{"formula": "LiPdIn2", "sg": "Fm-3m", "case": "(001) top surface, current along [110], single crystal with fully diffuse surfaces", "xc": "r²SCAN + a Boltzmann size-effect model", "remark": "not checked against measurements; its bulk resistivity comes from a calculation that missed its lab check", "square-wire resistivity at 295 K and 5 nm linewidth [uOhm cm]": 36.2, "square-wire resistivity at 295 K and 10 nm linewidth [uOhm cm]": 22.6, "square-wire resistivity at 295 K and 20 nm linewidth [uOhm cm]": 15.7}
{"formula": "SrPd5", "sg": "P6/mmm", "case": "(11-20) top surface, current in that plane and perpendicular to [0001], single crystal with fully diffuse surfaces", "xc": "r²SCAN + a Boltzmann size-effect model", "remark": "not checked against measurements; its bulk resistivity comes from a calculation that missed its lab check", "square-wire resistivity at 295 K and 5 nm linewidth [uOhm cm]": 42.7, "square-wire resistivity at 295 K and 10 nm linewidth [uOhm cm]": 32.3, "square-wire resistivity at 295 K and 20 nm linewidth [uOhm cm]": 27.0}
{"formula": "L11 CuPt", "sg": "R-3m", "case": "(11-20)-oriented single crystal, current in the (11-20) plane at 90° to [1-10-1], completely diffuse boundary scattering at the surfaces", "xc": "r²SCAN + a Boltzmann size-effect model", "remark": "not checked against measurements; its bulk resistivity comes from a calculation that missed its lab check", "square-wire resistivity at 295 K and 5 nm linewidth [uOhm cm]": 19.7, "square-wire resistivity at 295 K and 10 nm linewidth [uOhm cm]": 11.2, "square-wire resistivity at 295 K and 20 nm linewidth [uOhm cm]": 6.96}
{"formula": "ZnAg2Mg", "sg": "Fm-3m", "case": "orientation-averaged, single crystal, diffuse surface scattering (p = 0)", "xc": "r²SCAN + a Boltzmann size-effect model", "remark": "not checked against measurements; its bulk resistivity comes from a calculation that missed its lab check", "square-wire resistivity at 295 K and 5 nm linewidth [uOhm cm]": 21.8, "square-wire resistivity at 295 K and 10 nm linewidth [uOhm cm]": 13.3, "square-wire resistivity at 295 K and 20 nm linewidth [uOhm cm]": 8.89, "square-wire resistivity at 295 K and 50 nm linewidth [uOhm cm]": 6.28}
{"formula": "TiAl3-type Ni3Ta", "case": "(101)-oriented single crystal, current in the (101) plane at 90° to [010], completely diffuse boundary scattering at the surfaces", "xc": "r²SCAN + a Boltzmann size-effect model", "remark": "not checked against measurements; its bulk resistivity comes from a calculation that missed its lab check", "square-wire resistivity at 295 K and 5 nm linewidth [uOhm cm]": 40.7, "square-wire resistivity at 295 K and 10 nm linewidth [uOhm cm]": 25.6, "square-wire resistivity at 295 K and 20 nm linewidth [uOhm cm]": 17.9}
{"formula": "Cu3Au-type Cu3Pt", "case": "(111)-oriented single crystal, current in the (111) plane at 90° to [10-1], completely diffuse boundary scattering at the surfaces", "xc": "r²SCAN + a Boltzmann size-effect model", "remark": "not checked against measurements; its bulk resistivity comes from a calculation that missed its lab check", "square-wire resistivity at 295 K and 5 nm linewidth [uOhm cm]": 21.5, "square-wire resistivity at 295 K and 10 nm linewidth [uOhm cm]": 12.5, "square-wire resistivity at 295 K and 20 nm linewidth [uOhm cm]": 7.80}
{"formula": "NiAs-type platinum monobismuthide", "sg": "P63/mmc", "case": "single-crystalline, (10-11) top surface, I ∥ [-12-10], specularity parameter p = 0 at all surfaces", "xc": "r²SCAN + a Boltzmann size-effect model", "remark": "not checked against measurements; its bulk resistivity comes from a calculation that missed its lab check", "square-wire resistivity at 295 K and 5 nm linewidth [uOhm cm]": 29.7, "square-wire resistivity at 295 K and 10 nm linewidth [uOhm cm]": 19.7, "square-wire resistivity at 295 K and 20 nm linewidth [uOhm cm]": 14.8}
{"formula": "B2 AlOs", "case": "orientation-averaged, single crystal, diffuse surface scattering (p = 0)", "xc": "r²SCAN + a Boltzmann size-effect model", "remark": "not checked against measurements; its bulk resistivity comes from a calculation that missed its lab check", "square-wire resistivity at 295 K and 5 nm linewidth [uOhm cm]": 17.8, "square-wire resistivity at 295 K and 10 nm linewidth [uOhm cm]": 12.0, "square-wire resistivity at 295 K and 20 nm linewidth [uOhm cm]": 9.09, "square-wire resistivity at 295 K and 50 nm linewidth [uOhm cm]": 7.43}